DFT results

Crystal; Symmetry; Theory; Heat of formation [eV per atom]
Mo3V2Nb3; Immm; DFT-r2SCAN; -0.09